When Al7 Ni1 Ti4 (space group Immm, orthorhombic) is calculated with PBEsol, the electronic DOS in a window of about ±0.4 eV centered on the Fermi energy is 0.562 states/eV per atom, the G_Hill is 82.64 GPa, the E_Hill is 202.7 GPa, the Voigt-Reuss-Hill Poisson ratio ν_VRH is 0.226, the longitudinal wave speed cL in a polycrystal is 7.596 km s⁻¹ and the shear sound speed (polycrystalline) is 4.519 km s⁻¹.

We ran LDA on a two-dimensional structure of Se1 V2 (space group P4/nmm, tetragonal) (thickness of 3 layers) and found that its electronic DOS in a window of about ±0.2 eV centered on the Fermi energy is 0.829 states/eV per atom.

When the (101̄0) facet of Ag7 Pd2 (space group P3̄1m, trigonal) (film thickness 4.3 Å) is calculated with HSE06 (remark: doubtful), the vacuum work function is 4.25 eV.

We ran AM05 on Ru incorporated on the Al sublattice (Ru_Al) in β1-Cu₃Al (space group Fm3̄m, cubic) (sublattice concentration 1/8) (remark: doubtful: it includes the strain energy of another functional's geometry) and found that its ΔE_sub is 2.05 eV.

We ran r2SCAN on the (11-20) surface of Rh4Co (space group R-3m) (6.6 Å film) and found that its vacuum work function is 4.39 eV.

When Zn substituting for Mn in YMnGe (space group Pnma) (1 in 8) is calculated with PBEsol+DMFT, the largest long-lived d-shell local moment in the paramagnetic state is 3.223 Bohr magnetons and the largest instantaneous d-shell magnetic moment is 3.439 Bohr magnetons.

When the (100) facet of Pt1 S4 Y5 (space group I4/mmm, tetragonal) (film thickness 7.8 Å) is calculated with PBEsol, the surface energy per unit area is 1.25 J/m2.

We ran r2SCAN+SOC on the (001) surface of Ir2Rh (space group Immm) (16.2 Å film) (remark: doubtful: it includes the strain energy of another functional's geometry) and found that its surface energy per unit area is 3.31 J/m2.

We ran PBEsol on the (0001) facet of Cl3 Np1 (space group P6₃/m, hexagonal) (film thickness 10.5 Å) and found that its surface energy per unit area is 0.36 J/m2.

We ran PET-OMat-S+D3(BJ) (machine-learned potential) on a neutral vacant In site (Va_In) (site 2 of 2) in Al2 As3 In1 (space group P1, triclinic) (24-atom simulation cell, with respect to the elemental phases) and found that its E_form is 3.12 eV.

When the (100) facet of Ir1 Si3 U1 (space group I4mm, tetragonal) (film thickness 8.2 Å) is calculated with r2SCAN (remark: doubtful: the cell isn't fully relaxed), the surface energy per unit area is 1.44 J/m2.

When the (100) facet of Nb8 Ni1 (space group I4/mmm, tetragonal) (film thickness 19.1 Å) is calculated with PBEsol, the surface energy per unit area is 2.78 J/m2.

When the (11-20) surface of AlB2 (space group P6/mmm) (4.5 Å film) is calculated with PBEsol, the electronic DOS in a window of about ±0.2 eV centered on the Fermi energy is 0.316 states/eV per atom.

We ran r2SCAN on Ir3 Rh5 Sn4 (space group Pm, monoclinic) and found that its formation energy is -0.22 eV per atom.

We ran vdW-DF-cx on Ca1 O4 Ti2 (space group Cmcm, orthorhombic) and found that its electronic DOS in a window of about ±0.4 eV centered on the Fermi energy is 0.419 states/eV per atom.

We ran HSE06 on neutral antisite Ag on the Pt sublattice (Ag_Pt) in Ag1 Cu3 Pt1 (space group I4mm, tetragonal) (25-atom host supercell) (remark: doubtful) and found that its electronic DOS in a window of about ±0.4 eV centered on the Fermi energy is 0.277 states/eV per atom.

When the (112̄0) facet of Al1 Zn3 (space group R3̄m, rhombohedral) (film thickness 4.2 Å) is calculated with r2SCAN, the avg. NN distance rNN is 2.682 Å, the height difference between the highest and lowest nuclei in the film is 2.891 Å and the smallest interatomic separation is 2.678 Å.

We ran r2SCAN on the neutral N interstitial (Nᵢ) in As2 S1 Sc4 Se1 (space group P2/m, monoclinic) (32-atom host supercell) and found that its electronic DOS in a window of about ±0.4 eV centered on the Fermi energy is 0.368 states/eV per atom.

When Sb incorporated on the Si sublattice (Sb_Si) (site 3 of 4) in Ni3 Si4 Ti1 (space group Pmc2₁, orthorhombic) (Sb doping level: 6.25%) is calculated with HISS, the electronic DOS in a window of about ±0.4 eV centered on the Fermi energy is 0.272 states/eV per atom.

We ran optB88-vdW on a (100) film of PdAu4Ag3 (about 10 Å thick ({110} on the underlying tetragonal axes)) and found that its electronic DOS in a window of about ±0.2 eV centered on the Fermi energy is 0.267 states/eV per atom.

We ran r2SCAN on As incorporated on the Bi sublattice (As_Bi) in Bi2 Cu1 Zr6 (space group P31m, trigonal) (sublattice concentration 1/6) and found that its ΔE_sub is -1.43 eV.

When a two-dimensional structure of Pd1 Pt3 Se8 (space group R3̄m, rhombohedral) (1 ML) is calculated with TM, the valence band maximum below the vacuum level is 5.66 eV.

When In incorporated on the Hf sublattice (In_Hf) (13-fold site) in Hf5 Te4 (space group I4/m, tetragonal) (sublattice concentration 1/15) is calculated with r2SCAN, the electronic DOS in a window of about ±0.4 eV centered on the Fermi energy is 0.519 states/eV per atom.

We ran AM05 on Ga incorporated on the Zn sublattice (Ga_Zn) (site 2 of 3) in Cd2 Mg3 Se8 Zn3 (space group Pm, monoclinic) (sublattice concentration 1/6) (remark: doubtful: the moment doesn't fit the electron count, so bands are partly filled on this k-mesh) and found that its total magnetic moment per cell is 0.665 Bohr magnetons and its highest spin moment of any atom is 0.192 Bohr magnetons.

When a neutral Hf vacancy in HfPTe (space group C2/m) (30-atom cell) is calculated with r2SCAN+SOC, the electronic DOS in a window of about ±0.4 eV centered on the Fermi energy is 0.312 states/eV per atom.

We ran r2SCAN on Zn substituting for Pt (site 4 of 4) in Pt9CuSn2 (space group P4/mmm) (1 in 18) and found that its electronic DOS in a window of about ±0.4 eV centered on the Fermi energy is 0.574 states/eV per atom.

We ran r2SCAN on the (101̄0) facet of Ga1 Hf6 Sb2 (space group P6̄2m, hexagonal) (film thickness 13.0 Å) and found that its avg. NN distance rNN is 2.807 Å, its height difference between the highest and lowest nuclei in the film is 11.15 Å and its smallest interatomic separation is 2.666 Å.

We ran MACE-MPA-0 (machine-learned potential) on Nb incorporated on the Hf sublattice (Nb_Hf) in Al2 C3 Hf1 Ti4 (space group R3m, rhombohedral) (sublattice concentration 1/4) and found that its ΔE_sub is -0.10 eV.

We ran PBEsol on Hf1 Mn1 Zn5 Zr5 (space group Imm2, orthorhombic) and found that its formation energy is -0.26 eV per atom.

We ran r2SCAN on C2 Mn1 Y1 (space group P6₃/mmc, hexagonal) and found that its electronic DOS in a window of about ±0.2 eV centered on the Fermi energy is 0.322 states/eV per atom, its spin polarization around the Fermi energy is 23.19 % and its highest spin moment of any atom is 2.807 Bohr magnetons.

When Ag incorporated on the Mg sublattice (Ag_Mg) in C3 Mg2 (space group C2/m, monoclinic) (sublattice concentration 1/24) is calculated with r2SCAN+D3(BJ)-ATM, the total magnetic moment per cell is 0.998 Bohr magnetons and the highest spin moment of any atom is 0.117 Bohr magnetons.

We ran r2SCAN on Ag incorporated on the Hg sublattice (Ag_Hg) in Cu1 F5 Hg1 (space group C2/m, monoclinic) (sublattice concentration 1/4) and found that its a is 7.640 Å, its cell length b is 7.967 Å, its cell parameter along the c axis is 3.779 Å, its average distance from the dopant site to its 6 nearest neighbors is 2.188 Å and its atomic volume change ΔΩ/Ω0 is -1.610 %.